Computed values

formula & space group & functional & remark & hole mass (harmonic mean over directions) [m_e] \\
\hline
AgAlCl$_6$FrK & F$\bar{4}$3m, cubic & SCAN & doubtful & 1.169 \\